crystal  system  functional  average barium–oxygen bond length [Å]  average barium–boron bond length [Å]  closest approach of boron and hydrogen atoms in different molecules [Å]  min. intermol. H-H dist. [Å]  closest approach of carbon and hydrogen atoms in different molecules [Å]
solid Ba(diglyme)2(C2H12B2N)2 (C2H12B2N has SMILES [BH3-][N+]([BH3-])(C)C)  molecular crystal, space group P21/c, Z = 4 in the primitive cell  rev-vdW-DF2  2.911  3.169  2.69  2.05  2.74